Relaxed structures from a DFT study of Ge on In's site at the In core of the Lomer edge dislocation in InP (F-43m)

They can include metastable forms and reference structures, such as a clean host or a free molecule. Learned potentials proposed many of the starting structures, and made any amorphous part.

The defect in the dipole's cell (GeIn279P280, net moment 0.5 μB), relaxed in r2SCAN:
560
Lattice="20.6708 -20.9767 -2.0937 20.6722 20.9767 2.0832 0 0 16.707" pbc="T T T"
P 11.023 -5.441 -0.152
In 20.702 -18.759 -0.006
P 22.863 -17.261 -0.008
P 18.733 -17.199 -0.005
In 21.268 -12.773 -0.006
In 25.401 -12.809 -0.007
In 17.207 -12.644 -0.003
In 13.133 -12.454 -0.003
P 27.555 -11.356 -0.008
P 23.352 -11.264 -0.006
P 19.284 -11.203 -0.005
P 11.022 -11.101 0
P 15.227 -11.094 -0.001
In 8.95 -6.887 -0.043
In 13.095 -6.888 -0.044
In 17.207 -6.841 -0.003
In 21.208 -6.74 -0.007
In 25.364 -6.735 -0.007
In 29.589 -6.658 -0.007
In 33.799 -6.658 -0.008
P 6.92 -5.437 0.008
P 15.126 -5.438 0.006
P 19.128 -5.224 -0.007
P 23.239 -5.223 -0.007
P 27.419 -5.176 -0.007
P 35.969 -5.176 -0.009
P 31.694 -5.069 -0.007
In 9.657 -1.249 0.001
In 12.386 -1.248 0.001
In 1.565 -0.763 0.001
In 5.72 -0.846 0.007
In 16.325 -0.846 0.004
In 20.48 -0.764 -0.004
In 24.689 -0.732 -0.006
In 38.7 -0.732 -0.01
In 28.96 -0.648 -0.008
In 34.428 -0.649 -0.009
P 20.228 -20.202 2.084
In 23.126 -15.786 2.081
In 19.005 -15.736 2.084
P 25.287 -14.323 2.079
P 21.116 -14.247 2.082
P 17.114 -14.076 2.085
In 19.3 -9.757 2.083
In 23.37 -9.761 2.082
In 27.552 -9.804 2.081
In 11.022 -9.688 2.079
In 15.199 -9.666 2.07
P 8.947 -8.28 2.058
P 13.097 -8.281 2.057
P 17.272 -8.255 2.085
P 25.455 -8.258 2.081
P 21.315 -8.221 2.081
P 29.621 -8.215 2.081
In 11.024 -4.107 2.053
In 7.045 -4.018 2.097
In 15 -4.019 2.095
In 18.91 -3.765 2.086
In 23.024 -3.737 2.083
In 27.27 -3.66 2.082
In 36.119 -3.66 2.08
In 31.694 -3.513 2.081
P 9.06 -2.585 2.085
P 12.986 -2.585 2.085
P 5.246 -2.279 2.091
P 16.799 -2.279 2.088
P 20.887 -2.217 2.084
P 25.049 -2.204 2.083
P 38.338 -2.203 2.078
P 29.364 -2.11 2.081
P 34.023 -2.112 2.08
In 8.516 1.989 2.08
In 13.529 1.988 2.078
In 4.213 2.18 2.088
In 17.832 2.18 2.084
In 22.014 2.217 2.083
In 26.096 2.257 2.083
In 37.292 2.255 2.079
In 29.915 2.758 2.082
In 33.47 2.755 2.079
P 11.023 3.195 2.082
P 6.471 3.593 2.079
P 15.574 3.592 2.077
P 19.853 3.715 2.083
P 23.982 3.778 2.083
P 27.809 4.075 2.083
P 35.577 4.072 2.079
P 31.693 4.472 2.081
In 8.946 8.006 2.087
In 13.099 8.006 2.086
In 17.316 8.167 2.085
In 21.449 8.204 2.083
In 25.509 8.334 2.085
In 29.583 8.523 2.081
P 11.023 9.6 2.086
P 15.161 9.621 2.086
P 19.364 9.712 2.084
P 23.432 9.775 2.083
P 27.489 9.884 2.085
In 25.51 14.137 2.083
In 17.353 14.241 2.084
In 21.509 14.237 2.082
P 19.477 15.754 2.083
P 23.589 15.753 2.081
P 11.022 -5.525 4.144
In 20.699 -18.757 4.172
P 22.86 -17.259 4.17
P 18.73 -17.196 4.174
In 21.266 -12.773 4.171
In 25.402 -12.815 4.169
In 17.197 -12.631 4.167
In 13.13 -12.442 4.171
P 27.556 -11.358 4.169
P 23.353 -11.267 4.17
P 19.283 -11.202 4.171
P 11.022 -11.083 4.17
P 15.219 -11.073 4.161
In 8.95 -6.907 4.172
In 13.094 -6.908 4.171
In 17.201 -6.833 4.174
In 21.212 -6.743 4.171
In 25.367 -6.737 4.17
In 29.59 -6.658 4.169
In 33.798 -6.658 4.169
P 6.926 -5.438 4.179
P 15.119 -5.438 4.176
P 19.134 -5.229 4.173
P 23.244 -5.225 4.17
P 27.421 -5.177 4.17
P 35.967 -5.177 4.167
P 31.694 -5.069 4.169
In 9.653 -1.23 4.178
In 12.392 -1.231 4.177
In 1.562 -0.762 4.178
In 5.718 -0.844 4.179
In 16.326 -0.844 4.176
In 20.483 -0.762 4.173
In 24.692 -0.732 4.172
In 38.697 -0.731 4.167
In 28.962 -0.647 4.17
In 34.426 -0.648 4.169
P 7.937 0.608 4.174
P 14.107 0.608 4.172
P 3.751 0.738 4.176
P 18.293 0.738 4.172
P 22.488 0.774 4.173
P 26.696 0.84 4.171
P 36.692 0.839 4.168
P 30.576 1.379 4.171
P 32.809 1.377 4.169
In 11.023 4.796 4.174
In 6.661 5.092 4.171
In 15.384 5.091 4.169
In 19.59 5.19 4.172
In 23.711 5.242 4.172
In 27.696 5.507 4.171
In 35.691 5.505 4.168
In 31.694 5.823 4.17
P 8.923 6.433 4.173
P 13.122 6.433 4.172
P 17.429 6.653 4.171
P 21.6 6.73 4.171
P 25.601 6.903 4.173
P 29.59 7.138 4.172
P 33.798 7.137 4.17
In 11.023 11.164 4.175
In 15.165 11.173 4.174
In 19.347 11.215 4.173
In 23.417 11.221 4.172
In 27.518 11.312 4.156
P 17.261 12.719 4.173
P 25.444 12.723 4.172
P 13.096 12.761 4.174
P 21.401 12.757 4.171
In 19.693 17.24 4.173
In 23.806 17.212 4.173
P 21.83 18.76 4.172
P 27.497 9.904 6.247
P 20.228 -20.203 6.259
In 23.124 -15.785 6.259
In 18.998 -15.727 6.26
P 25.286 -14.323 6.261
P 21.114 -14.246 6.26
P 17.108 -14.062 6.26
In 19.303 -9.756 6.259
In 23.373 -9.763 6.258
In 27.553 -9.805 6.257
In 11.022 -9.686 6.262
In 15.216 -9.685 6.261
P 8.927 -8.31 6.263
P 13.117 -8.311 6.261
P 17.276 -8.255 6.26
P 25.457 -8.259 6.258
P 21.32 -8.222 6.259
P 29.621 -8.216 6.257
In 11.022 -4.13 6.263
In 7.053 -4.015 6.264
In 14.992 -4.016 6.261
In 18.909 -3.764 6.26
In 23.024 -3.738 6.259
In 27.27 -3.661 6.258
In 36.118 -3.661 6.256
In 31.694 -3.514 6.257
P 9.07 -2.587 6.262
P 12.975 -2.588 6.262
P 5.248 -2.28 6.264
P 16.796 -2.28 6.261
P 20.887 -2.218 6.26
P 25.05 -2.204 6.259
P 38.338 -2.204 6.255
P 29.365 -2.111 6.257
P 34.023 -2.112 6.257
In 8.508 2.004 6.263
In 13.536 2.004 6.262
In 4.21 2.183 6.265
In 17.835 2.183 6.261
In 22.017 2.22 6.262
In 26.098 2.259 6.26
In 37.29 2.257 6.256
In 29.916 2.759 6.26
In 33.469 2.757 6.257
P 11.023 3.199 6.263
P 6.463 3.603 6.264
P 15.582 3.602 6.262
P 19.856 3.718 6.261
P 23.985 3.781 6.262
P 27.81 4.077 6.261
P 35.576 4.075 6.258
P 31.693 4.474 6.26
In 8.946 8.002 6.263
In 13.1 8.002 6.262
In 17.314 8.162 6.261
In 21.45 8.204 6.26
In 25.519 8.347 6.255
In 29.586 8.535 6.256
P 11.023 9.597 6.262
P 15.161 9.618 6.262
P 19.363 9.709 6.26
P 23.433 9.776 6.26
In 25.515 14.144 6.26
In 17.35 14.24 6.261
In 21.504 14.234 6.26
P 23.582 15.749 6.26
P 19.473 15.752 6.26
In 20.701 -18.758 8.347
P 22.863 -17.26 8.348
P 18.732 -17.197 8.346
In 21.265 -12.772 8.348
In 25.399 -12.809 8.346
P 27.555 -11.356 8.346
P 23.351 -11.264 8.348
P 19.282 -11.201 8.348
In 17.201 -6.833 8.347
In 21.212 -6.743 8.347
In 25.367 -6.737 8.346
In 29.589 -6.659 8.345
In 33.798 -6.659 8.345
P 6.926 -5.438 8.348
P 15.119 -5.439 8.346
P 19.134 -5.229 8.347
P 23.244 -5.225 8.347
P 27.421 -5.177 8.346
P 35.967 -5.177 8.344
P 31.694 -5.069 8.345
In 9.653 -1.229 8.347
In 12.392 -1.231 8.347
In 5.718 -0.844 8.349
In 16.326 -0.845 8.346
In 20.483 -0.763 8.348
In 24.692 -0.733 8.348
In 38.697 -0.732 8.343
In 28.961 -0.648 8.346
In 34.426 -0.649 8.345
P 18.293 0.738 8.349
P 22.488 0.773 8.348
P 26.696 0.839 8.347
P 36.692 0.838 8.344
P 30.576 1.378 8.347
P 32.809 1.376 8.344
In 23.718 5.251 8.348
In 27.699 5.514 8.348
In 35.688 5.512 8.344
In 31.694 5.83 8.346
P 21.602 6.731 8.349
P 25.607 6.917 8.348
P 29.591 7.147 8.346
P 33.797 7.147 8.345
In 11.023 11.164 8.35
In 15.164 11.172 8.35
In 19.344 11.214 8.348
In 23.414 11.222 8.348
In 27.501 11.293 8.347
P 17.259 12.718 8.349
P 25.441 12.722 8.347
P 21.396 12.755 8.348
In 19.693 17.239 8.349
In 23.808 17.214 8.348
P 21.829 18.759 8.348
In 17.196 -12.631 8.353
In 13.13 -12.442 8.352
P 11.022 -11.083 8.355
P 15.219 -11.073 8.361
In 8.951 -6.908 8.354
In 13.094 -6.908 8.352
P 11.022 -5.525 8.38
In 1.562 -0.763 8.352
P 7.936 0.608 8.353
P 14.107 0.608 8.352
P 3.751 0.738 8.353
In 11.023 4.797 8.352
In 6.66 5.092 8.357
In 15.385 5.092 8.354
In 19.592 5.191 8.35
P 8.923 6.434 8.353
P 13.123 6.434 8.352
P 17.431 6.653 8.353
P 13.095 12.761 8.35
P 20.231 -20.203 10.436
In 23.126 -15.785 10.435
In 19.005 -15.735 10.435
P 25.284 -14.318 10.435
P 21.115 -14.246 10.436
P 17.114 -14.076 10.434
In 19.299 -9.757 10.436
In 23.369 -9.76 10.436
In 27.552 -9.803 10.434
In 11.022 -9.687 10.446
P 17.272 -8.255 10.435
P 25.455 -8.257 10.436
P 21.315 -8.22 10.438
P 29.621 -8.215 10.434
In 7.045 -4.018 10.43
In 15 -4.019 10.428
In 18.91 -3.766 10.434
In 23.023 -3.738 10.435
In 27.269 -3.661 10.435
In 36.118 -3.661 10.432
In 31.694 -3.514 10.434
P 9.059 -2.584 10.438
P 12.986 -2.585 10.439
P 5.246 -2.279 10.437
P 16.799 -2.279 10.434
P 20.887 -2.218 10.436
P 25.049 -2.204 10.436
P 38.338 -2.204 10.431
P 29.364 -2.111 10.434
P 34.023 -2.113 10.434
In 8.516 1.988 10.448
In 13.529 1.989 10.447
In 4.213 2.181 10.441
In 17.832 2.18 10.437
In 22.015 2.219 10.436
In 26.097 2.258 10.435
In 37.291 2.256 10.431
In 29.916 2.759 10.434
In 33.469 2.757 10.431
P 11.023 3.195 10.444
P 6.471 3.593 10.448
P 15.574 3.593 10.446
P 19.853 3.716 10.439
P 23.984 3.78 10.434
P 27.81 4.077 10.434
P 35.576 4.074 10.43
P 31.693 4.474 10.432
In 8.946 8.006 10.439
In 13.1 8.006 10.438
In 17.317 8.168 10.438
In 21.451 8.206 10.437
In 25.52 8.348 10.441
In 29.586 8.535 10.437
P 11.023 9.6 10.439
P 15.162 9.621 10.439
P 19.366 9.713 10.438
P 23.434 9.777 10.436
P 27.497 9.905 10.447
In 25.515 14.144 10.434
In 17.35 14.24 10.438
In 21.504 14.234 10.436
P 23.582 15.748 10.435
P 19.473 15.752 10.437
In 15.199 -9.666 10.452
P 8.947 -8.28 10.468
P 13.097 -8.28 10.467
In 11.023 -4.106 10.471
In 20.702 -18.758 12.524
P 22.863 -17.259 12.524
P 18.733 -17.198 12.525
In 21.268 -12.773 12.524
In 25.401 -12.808 12.523
In 17.207 -12.644 12.523
In 13.133 -12.454 12.526
P 27.555 -11.355 12.523
P 23.352 -11.264 12.524
P 19.284 -11.203 12.524
P 11.022 -11.1 12.525
P 15.227 -11.094 12.523
In 17.206 -6.841 12.524
In 21.207 -6.74 12.526
In 25.364 -6.735 12.524
In 29.588 -6.658 12.523
In 33.799 -6.657 12.522
P 6.919 -5.438 12.519
P 15.125 -5.439 12.517
P 19.127 -5.224 12.527
P 23.239 -5.223 12.525
P 27.419 -5.176 12.524
P 35.969 -5.176 12.521
P 31.694 -5.069 12.522
In 9.658 -1.251 12.523
In 12.386 -1.249 12.522
In 1.565 -0.763 12.528
In 5.719 -0.846 12.521
In 16.326 -0.846 12.518
In 20.48 -0.763 12.523
In 24.689 -0.732 12.524
In 38.699 -0.732 12.519
In 28.96 -0.647 12.523
In 34.427 -0.648 12.522
P 7.948 0.587 12.549
P 14.097 0.586 12.548
P 3.755 0.736 12.532
P 18.29 0.736 12.527
P 22.485 0.773 12.525
P 26.694 0.839 12.523
P 36.694 0.838 12.52
P 30.576 1.379 12.523
P 32.809 1.376 12.52
In 11.023 4.804 12.525
In 6.659 5.101 12.528
In 15.387 5.1 12.526
In 19.591 5.192 12.526
In 23.711 5.242 12.523
In 27.697 5.507 12.523
In 35.69 5.505 12.519
In 31.694 5.823 12.521
P 8.923 6.438 12.528
P 13.123 6.438 12.527
P 17.432 6.658 12.527
P 21.601 6.731 12.525
P 25.601 6.903 12.522
P 29.59 7.138 12.521
P 33.798 7.137 12.519
In 11.023 11.166 12.527
In 15.165 11.174 12.527
In 19.347 11.217 12.526
In 23.417 11.221 12.524
In 27.517 11.312 12.538
P 17.262 12.719 12.527
P 25.445 12.723 12.522
P 13.096 12.762 12.528
P 21.401 12.757 12.527
In 19.693 17.239 12.525
In 23.806 17.212 12.522
P 21.83 18.76 12.524
In 8.952 -6.886 12.568
In 13.092 -6.886 12.567
P 11.022 -5.437 12.677
P 20.232 -20.204 14.612
In 23.126 -15.785 14.612
In 19.005 -15.735 14.613
P 25.284 -14.319 14.611
P 21.115 -14.246 14.613
P 17.114 -14.075 14.613
In 19.305 -9.759 14.613
In 23.372 -9.761 14.613
In 27.552 -9.803 14.611
In 11.022 -9.709 14.616
In 15.228 -9.701 14.614
P 8.924 -8.335 14.616
P 13.12 -8.336 14.615
P 17.277 -8.257 14.614
P 25.456 -8.257 14.612
P 21.318 -8.221 14.613
P 29.621 -8.214 14.611
In 7.082 -4.056 14.616
Ge 11.024 -4.116 14.618
In 14.964 -4.057 14.615
In 18.868 -3.762 14.614
In 23.005 -3.736 14.613
In 27.263 -3.66 14.612
In 36.125 -3.66 14.61
In 31.694 -3.514 14.611
P 9.196 -2.716 14.616
P 12.851 -2.715 14.616
P 5.315 -2.283 14.617
P 16.73 -2.284 14.615
P 20.855 -2.221 14.613
P 25.036 -2.206 14.613
P 38.351 -2.205 14.608
P 29.36 -2.111 14.611
P 34.027 -2.113 14.61
In 8.515 2.015 14.616
In 13.53 2.015 14.615
In 4.214 2.183 14.618
In 17.831 2.183 14.614
In 22.014 2.218 14.613
In 26.096 2.257 14.612
In 37.292 2.255 14.608
In 29.916 2.758 14.612
In 33.47 2.755 14.609
P 11.023 3.207 14.616
P 6.465 3.605 14.617
P 15.58 3.604 14.615
P 19.853 3.717 14.614
P 23.982 3.779 14.612
P 27.809 4.075 14.612
P 35.577 4.072 14.608
P 31.693 4.472 14.61
In 8.947 8.007 14.616
In 13.099 8.007 14.616
In 17.316 8.168 14.615
In 21.449 8.205 14.613
In 25.509 8.334 14.61
In 29.583 8.523 14.611
P 11.023 9.601 14.616
P 15.161 9.622 14.616
P 19.364 9.713 14.614
P 23.432 9.775 14.613
P 27.489 9.884 14.609
In 25.51 14.136 14.611
In 17.353 14.241 14.616
In 21.509 14.237 14.615
P 19.477 15.754 14.615
P 23.589 15.753 14.615
P 7.947 0.588 16.685
P 14.097 0.587 16.683
P 3.755 0.736 16.705
P 18.289 0.736 16.7
P 22.484 0.772 16.701
P 26.694 0.839 16.7
P 36.694 0.838 16.697
P 30.576 1.378 16.7
P 32.809 1.376 16.698
In 11.023 4.804 16.707
In 6.659 5.101 16.706
In 15.386 5.1 16.704
In 19.591 5.191 16.703
In 23.711 5.243 16.701
In 27.695 5.506 16.701
In 35.692 5.504 16.697
In 31.694 5.822 16.699
P 8.923 6.438 16.705
P 13.123 6.438 16.704
P 17.432 6.658 16.703
P 21.6 6.731 16.702
P 25.6 6.904 16.701
P 29.589 7.135 16.7
P 33.799 7.134 16.698
In 11.023 11.166 16.705
In 15.164 11.174 16.704
In 19.345 11.216 16.703
In 23.412 11.219 16.702
In 27.489 11.277 16.7
P 17.261 12.719 16.703
P 25.44 12.721 16.701
P 13.095 12.762 16.705
P 21.398 12.757 16.702
In 19.712 17.241 16.703
In 23.849 17.216 16.701
P 21.861 18.756 16.701
